Calculated properties

[HSE06] tetragonal Na4OI2(210) surface in I4/mmm, outermost layer Na4OI2, subsurface Na4OI2, from the bulk band edges: conduction band minimum below the vacuum level = 1.40 eV
[r2SCAN] Ba2(O2)F2 in C2/m, (110) surface, ending in BaF over O, from the bulk band edges: conduction band minimum below the vacuum level = -0.61 eV
[HSE06] beta-zinc pyrovanadate(010) surface in C2/m, outermost layer Zn, subsurface 2 O, from the bulk band edges: conduction band minimum below the vacuum level = 4.69 eV
[r2SCAN] orthorhombic InSbS4(010) surface in Imma, outermost layer half a plane of SbS2, subsurface S, from the bulk band edges: conduction band minimum below the vacuum level = 6.34 eV